surface reaction CH3NC(CH3)NCH2(a) → CH3NC(CH3)N(a) + CH2(a) on NiSi(010) terminated by both Ni and Si atoms (cell with b < a < c); harmonic transition-state theory on optB88-vdW//rev-vdW-DF2 (remark: the same calculation in rev-vdW-DF2 missed its lab check on barriers); log10 of the forward rate constant in s⁻¹ (200 °C): 1.0; log10 of the forward rate constant in s⁻¹ (300 °C): 3.3; log10 of the forward rate constant in s⁻¹ (400 °C): 4.9; log10 of the backward rate constant in s⁻¹ (300 °C, per site at unit coverages): 0.4; log10 of the reaction probability per collision from the gas (300 °C): 0.0
monoclinic ZrO2, vanadium atom occupying a Zr lattice site, charge -2, spin 3/2, about C1 symmetry; HSE; net spin on all the O atoms: 0.24 electrons; net spin on all the V atoms: 2.69 electrons; net spin on all the Zr atoms: 0.07 electrons
hexagonal GaP (P63mc), wurtzite structure; r²SCAN (remark: on a k-mesh that may miss the band edges); calculated band gap: 1.72 eV; vs expt.: GaP (phase not stated): band gap = 2.26 eV (indirect, approximate)
the reaction SiH3N(CH3)2* → N(CH3)2* + SiH3* on Si-terminated tetragonal MoSi2(112) precovered with 2.4 (CH3)3CN per nm², 1.65 nm² cell; harmonic transition-state theory on RPBE//rev-vdW-DF2 (remark: DFT didn't follow the whole path; may be too fast, as any rise to the separated fragments isn't counted; the reactant is unbound in this method, so this means little); log10 of the forward rate constant in s⁻¹ (200 °C): -13.8; log10 of the forward rate constant in s⁻¹ (300 °C): -9.7; log10 of the forward rate constant in s⁻¹ (400 °C): -6.8
solid Lu(C13H28N3)3 (C13H28N3 has SMILES CC(C)N=C([N-]C(C)C)N(C(C)C)C(C)C), molecular crystal, space group P21/c, 4 formula units per primitive cell, hypothetical packing copied from the Ce analogue; r²SCAN+rVV10//rev-vdW-DF2 (remark: the same calculation in rev-vdW-DF2 missed its lab check on differences between like compounds); static sublimation energy (no vibrations): 186.8 kJ/mol; sublimation enthalpy at 298 K (estimated as the static energy minus 2RT): 181.8 kJ/mol
(benzene)(1,3-cyclohexadiene)ruthenium adsorbed on Ru(0001), with a quarter layer of O in hcp hollows (2×2), coverage 0.99 per nm², reacted: split into RuC6H8 (on O and Ru) and C6H6 (unbound), 6 Ru-C bonds opened; r²SCAN+rVV10 (remark: not checked against measurements; other products may be lower); reactive adsorption energy from the gas (negative if exothermic): -2.25 eV
second transition state for cleavage of the Si–O bond in the SiO2 cluster model SiF3-OSiH3 by H2F3⁻ in water, 3 further explicit waters, etchant at 1 mol/L, associative path; at this point: Si-F forms and 4 H transfers; B3LYP-D4/C-PCM; Si-O distance (bond to the leaving group): 1.698 Å; magnitude of the imaginary frequency: 45 cm-1; Si-F distance (forming bond): 2.607 Å; angle between the forming bond and the bond to the leaving group: 79 degrees
the reactant complex of the gas-phase reaction Ru(C2H5)Cp(CO)2 + C6H5OH → Ru(OC6H5)Cp(CO)2 + C2H6, singlet; second reactant: a molecular model of a phenolic hydroxyl; surface modeled: an oxidised carbon mask, or a resist; ωB97M-V//ωB97X-D3(BJ) (remark: not checked against measurements); enthalpy at 298 K relative to the separated reactants: -25.7 kJ/mol
Fe cluster with 6 atoms on Ti(0001), unreacted with the surface; RPBE (remark: the same calculation in r2SCAN+rVV10 missed its lab check; a larger cell may hold a lower, longer shape; the slab's magnetism may be an artefact; its magnetic state differs between methods); energy of the heaped or upright form less the flat-lying form: 0.51 eV
(Ba, Ta) co-doped monoclinic ZrO2 (P21/c) with 6.25% Ba and 12.5% Ta on the cation sites, stress-free, one quasi-random Zr26Ta4Ba2O64 cell; r²SCAN (remark: not checked against measurements); shortest edge of the pseudocubic cell: 5.208 Å; middle edge of the pseudocubic cell: 5.230 Å; longest edge of the pseudocubic cell: 5.364 Å
amorphous Ga-Zn-O with Ga:Zn = 1:5, O vacancy holding one H (charge 0; as H on metal; the missing O was bonded to 1 Ga and 2 Zn; nearest metals Zn at 1.6 Å, Ga at 1.9 Å, Zn at 1.9 Å, Zn at 3.1 Å and Zn at 3.5 Å); HSE06 on r²SCAN geometries (remark: not checked against measurements; a learned potential made the glass; it may ionize in a larger cell; this form is never the stable one in HSE06); standard deviation of the whole ESR pattern from In, Ga and H hyperfine splittings: 86.6 mT; standard deviation of the whole ESR pattern from In, Ga and H hyperfine splittings (without the nucleus that adds most): 3.7 mT; participation ratio of the spin (as a share of a cell of about 150 atoms): 0.036
amorphous indium gallium zinc oxide with an atomic ratio of In:Ga:Zn = 4:1:1, O atom (neighbours In at 2.18 Å (which has 5 O), In at 2.26 Å (5 O), In at 2.31 Å (6 O), In at 2.35 Å (5 O); 2.15 Å from the defect) at an O vacancy (charge +2; the missing O was bonded to 2 In and 1 Zn; nearest metals Zn at 1.9 Å, In at 1.9 Å, In at 2.3 Å, In at 3.1 Å and In at 3.2 Å), 1 eV broadening, energy scale calibrated to ZnO's measured peak; r²SCAN with a full core hole (remark: such values missed their lab check; a learned potential made the glass); onset of the O K-edge absorption (where the cross-section reaches 0.25 Mb): 530.91 eV; centroid of the O K-edge absorption (over 528 to 548 eV): 537.92 eV; peak energy of the O K-edge absorption (1st of 2 peaks): 532.3 eV; peak energy of the O K-edge absorption (2nd of 2 peaks): 539.5 eV
zinc-blende ZnSe (F-43m), F on Se's site, charge +1, F relaxed off the site, no free-carrier scattering, 1e20 defects/cm³; r²SCAN + T-matrix and Boltzmann transport (remark: this method missed its lab check on dopants that give free carriers; the defect's scattering is probably a little low; rough, as a distortion around the defect is nearly unstable); lattice thermal conductivity at 300 K (free paths limited by boundaries to 20 nm): 3.03 W/(m K); lattice thermal conductivity at 300 K (free paths limited by boundaries to 100 nm): 4.73 W/(m K); lattice thermal conductivity at 300 K (free paths limited by boundaries to 1000 nm): 6.57 W/(m K)
a-SiO2 with OH coverage of 4.1 nm⁻², surface O atom (bonded to Si, and to Zr of the adsorbate; 0.2 Å below the adsorbate-free surface's top heavy atom; one of 3 alike) beside the adsorbed product of the step O-H* + (O)2Zr(NMe2)2* → (O)3Zr(NMe2)* + HNMe2 (earlier: Zr(NMe2)4 binds at O-H and loses NMe2 as HNMe2, then the grafted group loses NMe2 as HNMe2 to another O-H), coverage 0.69 per nm²; r²SCAN on r²SCAN+rVV10 geometries (remark: one small patch, and a learned potential made the glass; the surface is metastable, as it has a lower form; the product may have lower forms); Bader charge of O (ground state): -1.50 e; Bader charge of O (with the core hole, counting its charge): -0.85 e; range of the initial-state O 1s shifts over the like atoms (highest less lowest): 0.22 eV
NH3-assisted hydrolysis of the Si–N bond in the silicon oxynitride cluster model Si(OSiH3)3-NHSiH3 in aqueous solution, 3 further explicit waters, etchant at 1 mol/L, associative path; PBE0-D3(BJ)/SMD//B3LYP-D4 (remark: this method missed its lab check); Gibbs energy of the reactant complex relative to the separated reactants (25 °C): 28.5 kJ/mol; Gibbs energy of the first transition state relative to the separated reactants (Si-O forms, 25 °C): 56.3 kJ/mol; Gibbs energy of the first intermediate relative to the separated reactants (adduct, 25 °C): 51.5 kJ/mol; Gibbs energy of the second intermediate relative to the separated reactants (adduct, 25 °C): 31.8 kJ/mol; Gibbs energy of the third transition state relative to the separated reactants (H transfer, 25 °C): 54.8 kJ/mol; Gibbs energy of the third intermediate relative to the separated reactants (adduct, 25 °C): 28.9 kJ/mol
NH3* → NH2* + H* on Ir(211) precovered with 1.6 hfac nm⁻², 1.82 nm² cell, hfac: hexafluoroacetylacetonate; optB88-vdW//rev-vdW-DF2 (remark: not checked against measurements); reaction energy (each species adsorbed separately): -0.24 eV
bare tetragonal SrTiO3(001), SrO-ended, ordered monolayer of the sulfonic acid C12H26O3S (R-SO3H → RSO3* + H*, R = dodecyl, H* on a surface anion), 2.2 molecules per nm², 2 per cell; rev-vdW-DF2; number of gauche bonds in the tails: 0 per cell; mean number of bonds to the surface: 4 per molecule; mean bond length from the molecule's O to the surface's Sr: 2.77 Å
Mo–N bond cleavage in MoO2(OH)-NHMoO2OH (a cluster model of an oxidized molybdenum nitride surface) by HF in aqueous solution, 3 further explicit waters, etchant at 1 mol/L, a path on which the metal first binds the new group; PBE0-D3(BJ)/SMD//B3LYP-D4 (remark: this method missed its lab check; the change with temperature is unreliable; the metal has fewer neighbors than in many solids, so may react far more easily than its film; the metal may hold too few waters; ωB97M-V's barriers on metals are below measured ones; forms with a further bridge, which can be much lower, were left out); log10 of the Eyring rate per bond in s⁻¹ (80 °C, 1 mol/L of etchant): 9.1
Ru_6 on Si(111):CH3, one CH3 per outermost Si atom, unreacted with the surface; HSE06+D3(BJ)//r²SCAN+rVV10 (remark: the same calculation in r2SCAN+rVV10 missed its lab check; may include a change of the surface itself; an atom lies within the surface; the lowest form lies wholly beneath the top layer; the program warned about an electronic state; the flat form isn't level); energy of the heaped or upright form less the flat-lying form: 0.94 eV
atomic C adsorbed on Al-terminated γ-TiAl(110) precovered with 17.5 Al per nm², 1.37 nm² cell; rev-vdW-DF2 (remark: this method missed its lab check on clean surfaces); formation energy (against CH4(g) and H2(g)): 2.15 eV; change in adsorption energy from the clean surface (positive if weaker): 0.92 eV
nitrogen vacancy (V_N) in the vicinity of the Si3N4/Si(001) interface, 0.3 Å into the amorphous Si3N4 from interface 1; TASK (remark: one site in one model; shallow levels aren't counted; the carrier is trapped on other atoms nearby; the defect moves or rebonds away from this site); stable charge with the Fermi level at the VBM of Si: 0.00 e; stable charge with the Fermi level at the CBM of Si: -1 e
diffusion of the substitutional Si–Al-vacancy pair along the Σ3 (112)[1-10] STGB of CsCl-type IrAl; r²SCAN (remark: not checked against measurements); migration barrier (along [1-10]): 2.14 eV; migration barrier (along [11-1]): 2.81 eV; migration barrier in the easiest direction minus the bulk's: -0.49 eV; migration barrier in the easiest direction minus the bulk's, plus the segregation energy: -0.42 eV
interstitial O near the interface of amorphous HfO2 on amorphous In2O3, 6.8 Å into the amorphous In2O3 from interface 1, bonded to 1 In + 2 O at charge +2, bonded to 4 In at charge -2; r²SCAN (remark: one site in one model; one charge is only metastable; the glass itself may hold the carrier; includes a wider rearrangement of the stack; the defect moves or rebonds away from this site; its depth differs with its charge; the same calculation in HSE06 missed its lab check); transition level above valence band of amorphous In2O3 (0/-2): 1.34 eV
bare Co(0001), ordered monolayer of the carboxylic acid C13H23F3O2 (R-COOH → RCOO* + ½ H2, R = 12,12,12-trifluorododecyl), 3.17 molecules per nm², 1 per cell; rev-vdW-DF2 (remark: this kind of calculation missed its lab check; such changes were mostly too negative); change in work function on coating: -0.61 eV
clean (110) surface of tungsten, surface W atom (bonded to 10 W, and to Cl of the adsorbate; level with the adsorbate-free surface's top heavy atom; one of 7 alike) beside reacted WCl6 (split into Cl4W (on W) and 2 × Cl (on W)), coverage 0.88 per nm²; r²SCAN ΔSCF on r²SCAN+rVV10 geometries (remark: its lab check passed, but had no case like this; other products may be lower); core-level W 4f7/2 binding energy (from the Fermi level, calibrated to one measured line): 31.25 eV; core-level W 4f7/2 binding-energy shift (relative to the substrate's own line): -0.15 eV; initial-state part of the W 4f7/2 shift (relative to the substrate's own line): 0.02 eV; final-state (screening) part of the W 4f7/2 shift (relative to the substrate's own line): -0.17 eV
bare Mo(110), band of the skeletal bend at O bonded to Al, C and two Mo (mixed with the rock of CH3 bonded to C; one mode per cell) at the reacting site after the step AlMe2(OiPr) → AlMe(OiPr)* + Me*, 1.1 nm² cell; r²SCAN+rVV10 (remark: such values missed their lab check in r2SCAN+rVV10; the product may have lower forms); harmonic wavenumber: 541 cm-1; harmonic wavenumber with D in place of H: 484 cm-1
Ge monovacancy in the vicinity of the Si0.75Ge0.25(001)/SiO2 interface with Si0.75Ge0.25 epitaxially strained to Si, 4.7 Å into the Si0.75Ge0.25 from interface 2, at a site bonded to 1 Ge + 3 Si; TASK (remark: one site in one model; one charge is only metastable; the same calculation in HSE06 missed its lab check); transition level above valence band of Si0.75Ge0.25 (+2/+1): -0.60 eV
amorphous In-Ga-O with In:Ga = 1:5, Ga atom (bonded to 4 O; 3.32 Å from the defect) at an O vacancy holding one H (charge -1; as H on metal; the missing O was bonded to 1 In and 2 Ga; nearest metals Ga at 1.8 Å, In at 2.1 Å, Ga at 2.1 Å, Ga at 3.4 Å and Ga at 3.6 Å); LAK on r²SCAN geometries (remark: such values missed their lab check; a learned potential made the glass; metals trap two of the electrons, and in HSE06 such forms are almost never as stable as charge +1); quadrupole coupling C_Q of ⁷¹Ga: -17.1 MHz
InP, Mg_In–Se_P pair, in its lowest form at each charge; HSE; relaxation volume (charge 0): 3.7 Å³; slope of the formation energy with tensile biaxial strain in the (001) plane (charge 0): -15 meV/%; slope of the formation energy with tensile strain under uniaxial stress along [110] (charge 0, minimum over orientations): -9 meV/%; slope of the formation energy with tensile strain under uniaxial stress along [110] (charge 0, maximum over orientations): -5 meV/%
unpassivated diamond (100) 2×1 with symmetric dimers, surface C atom (bonded to 3 C, and to O of the adsorbate; 0.1 Å above the adsorbate-free surface's top heavy atom) beside reacted EtOH (split into C2H5O (on C) and H (on C)), coverage 0.99 per nm²; r²SCAN+rVV10 (remark: other products may be lower); shortest bond length C-C: 1.53 Å; longest bond length C-C: 1.63 Å; bond length C-O (to the adsorbate): 1.39 Å
CH3CHI adsorbed on a (111) rhodium surface already carrying 1.9 acetylacetonate groups per square nanometer, 1.57 nm² cell, acac: acetylacetonate; rev-vdW-DF2 (remark: this method missed its lab check on clean surfaces); formation energy (against CH4(g), HI(g) and H2(g)): 0.56 eV
(111) face of bare silver, ordered monolayer of the phosphonic acid C11H25O4P (R-PO(OH)2 → RPO3H* + ½ H2, R = 11-hydroxyundecyl), 3.47 molecules per nm², 1 per cell; rev-vdW-DF2 (remark: this kind of calculation missed its lab check; such tilts were far too large); tilt of the tails from the surface normal: 52 degrees